ScBr3 on the mixed aluminum/scandium-terminated Al3Sc (111) surface
functional: rev-vdW-DF2
shortest interfacial Sc–Al bond, adsorbate Sc to surface Al: 2.86 Å
shortest interfacial Br–Sc bond, adsorbate Br to surface Sc: 2.75 Å
Sc–Br bond distance in the adsorbate: 2.63 Å